{"compound": "MgGePb2N4", "space_group": "I-4", "system": "neutral Pb vacancy defect (site 1 of 2), supercell size: 32 atoms, reference: pure elements", "method": "PET-OMat-S (machine-learned potential)", "energy of formation [eV]": 1.91}
{"compound": "PtSnHfSe6", "space_group": "P3m1", "system": "neutral Sn vacancy defect, supercell size: 36 atoms, reference: pure elements", "method": "MACE-MPA-0+D3(BJ) (machine-learned potential)", "energy of formation [eV]": 3.68}
{"compound": "GaIn6Sb7", "space_group": "R3m", "system": "neutral In on the Sb site (site 2 of 7), supercell size: 42 atoms, reference: pure elements", "method": "DFT (LDA)", "remark": "doubtful: it includes the strain energy of another functional's geometry", "energy of formation [eV]": 1.27}
{"compound": "SnTiS3Se", "space_group": "P3m1", "system": "neutral S vacancy defect (site 1 of 3), supercell size: 24 atoms, reference: pure elements", "method": "PBE+D3(BJ)", "energy of formation [eV]": 2.49}
{"compound": "Ga3Ti2Hf3", "space_group": "P6_3/mcm", "system": "neutral Ti on the Ga site, supercell size: 32 atoms, reference: pure elements", "method": "SevenNet-l3i5 (machine-learned potential)", "energy of formation [eV]": 1.46}
{"compound": "In2Al2P3As", "space_group": "Amm2", "system": "neutral Al vacancy (next to 2 As and 2 P), 32-atom cell, from the pure elements", "method": "DFT-PBE", "energy of formation [eV]": 4.18}
{"compound": "In2GaAs3", "space_group": "P3m1", "system": "neutral As-on-Ga antisite, 24-atom cell, from the pure elements", "method": "PET-MAD-S 1.6 (machine-learned potential)", "energy of formation [eV]": 1.76}
{"compound": "WSeTe", "system": "neutral Se vacancy in a sheet, 36-atom cell, from the pure elements", "method": "DFT-PBEsol", "energy of formation [eV]": 3.17}
{"compound": "Sn3Ge2SiN8", "space_group": "Pm", "system": "neutral Sn vacancy defect (site 1 of 3), supercell size: 28 atoms, reference: pure elements", "method": "PET-OMat-S (machine-learned potential)", "energy of formation [eV]": 7.70}
{"compound": "GeSi3", "space_group": "Cm", "system": "neutral Si vacancy defect (site 1 of 9), supercell size: 36 atoms, chemical potential limit: Ge-rich", "method": "DFT-PBE", "energy of formation [eV]": 3.57}
{"compound": "NbW3S5Se3", "space_group": "Cm", "system": "neutral W vacancy (next to 5 S and 1 Se), 24-atom cell, from the pure elements", "method": "rev-vdW-DF2", "remark": "doubtful: it includes the strain energy of another functional's geometry", "energy of formation [eV]": 5.42}
{"compound": "beta-germanium nitride", "system": "neutral N self-interstitial, supercell size: 28 atoms, chemical potential limit: Ge-rich", "method": "TPSS", "remark": "doubtful: it includes the strain energy of another functional's geometry", "energy of formation [eV]": 4.42}
{"compound": "GaInNAs", "space_group": "R3m", "system": "neutral Ga on the As site, supercell size: 28 atoms, reference: pure elements", "method": "optB88-vdW", "remark": "doubtful: it includes the strain energy of another functional's geometry", "energy of formation [eV]": 1.48}
{"compound": "GeSi4C5", "space_group": "Cm", "system": "neutral Ge on the C site (site 5 of 5), supercell size: 30 atoms, reference: pure elements", "method": "DFT-PBEsol", "remark": "doubtful: it includes the strain energy of another functional's geometry", "energy of formation [eV]": 3.37}
{"compound": "Ni2KSe2", "space_group": "I4/mmm", "system": "neutral Ni vacancy defect, supercell size: 25 atoms, reference: pure elements", "method": "DFT (LDA)", "remark": "doubtful: it includes the strain energy of another functional's geometry", "energy of formation [eV]": 0.33}
{"compound": "Al2In3P2As3", "space_group": "Cm", "system": "neutral Al vacancy defect (site 2 of 2), supercell size: 30 atoms, reference: pure elements", "method": "DFT-PBEsol", "remark": "doubtful", "energy of formation [eV]": 4.03}